First-principles data

| Crystal | Space group | Case | Functional | Result |
|---|---|---|---|---|
| β-Mo2O8Zr | - | -2.4% uniaxial strain along [010] | r²SCAN | ΔE vs. the undeformed cell 1.522 meV/atom; applied uniaxial stress (σ > 0 for tension) -1.563 GPa |
| AlGa2NP2 | I-4m2 | -3.6% biaxial strain in the (001) plane, other dimensions held | PET-OMAD-S (machine-learned potential) | ΔE vs. the undeformed cell 33.61 meV/atom; mean in-plane stress σ∥ (positive = tensile) -9.568 GPa |